DFT results

Formula & Space group & Theory & Result \\
\hline
tetragonal Ni$_2$HfGe$_2$ (nickel hafnium germanide) & I4/mmm, no. 139 & rVV10 & DOS within ~0.2 eV of E$_F$ 0.580 states/eV per atom \\
orthorhombic intermetallic ZnPt$_4$Ni$_2$Pd$_2$ & Imm2, no. 44 & TM & DOS within ~0.2 eV of E$_F$ 0.965 states/eV per atom; spin polarization near the Fermi level -29.04 %; highest spin moment of any atom 0.784 μB \\